Computed values

Q: What does r2SCAN give for Bi$_{2}$SnO$_{6}$ (P$\bar{3}$1c)?
A: The density is 8.13 g/cm³, the energy above competing phases is 53 meV/atom and the cohesive energy is 4.08 eV/atom.

Q: What does r2SCAN+rVV10 give for Ta2VBi (P4/nmm)?
A: The density is 12.83 g/cm³, the energy above competing phases is 146 meV/atom, the cohesive energy is 5.95 eV/atom and the states at Fermi level is 0.81 per eV per atom.